Simulation summary

## reconstructed amorphous SiO2 surface with free OH, with 2.8 HCl/nm² added, recoil ejection of H from the surface, kick along the outward normal to the H atom and not to its ligands, which has 1 H-Cl bond to the surface or its ligands and lies 0.90 Å below the highest atom, 1.45 nm² cell at 0 K
r²SCAN results
remark: a learned potential made the glass
length of its H-Cl bond to the surface or its ligands (before the kick): 1.36 Å
pre-kick Bader charge of the kicked H: 0.48 e
average QTAIM charge of the Cl atoms directly bonded to it before the impulse: -0.52 e